Calculated properties

r²SCAN+rVV10 run on bare W(110), MoCl5 adsorbed on a full inhibitor layer of butanethiol (bound by BuSH → C4H9* + S* + ½ H2; 2.7 per nm²), 1.48 nm² cell (remark: the inhibitors move aside, over an unknown barrier) finished: nearest-neighbor distance from the molecule's Cl to surface W = 2.45 Å, nearest-neighbor distance from the molecule's Mo to surface W = 2.65 Å, z(Mo, precursor) − z(top heavy atom, undisturbed layer) = -2.3 Å, adsorbate net charge from Bader analysis = -1.80 e